Calculated properties

fluorite-type CoSi2 (space group Fm-3m), -3% uniaxial strain along [110]; DFT-r2SCAN; D(E) averaged from about 0.2 eV below to about 0.2 eV above EF: 0.316 states/eV per atom; mean magnitude of the group velocity on the Fermi surface: 7.842 10⁵ m/s
PdNiB2 (space group Pmn21, no. 31), with the lattice vectors of FeNiB2; AM05; calculated E_gap: 0.00 eV
CoAl7 (space group Pmmm), +1.5% biaxial strain in the (001) plane; DFT-PBE; D(E) averaged from about 0.2 eV below to about 0.2 eV above EF: 0.378 states/eV per atom; E(ε) − E(0): 3.811 meV per atom; direction-averaged in-plane stress σip (positive for tension): 2.610 GPa
KAuO5 (space group Ibam); DFT-PBE (remark: doubtful); hole conductivity effective mass (directional harmonic mean): 3.944 m₀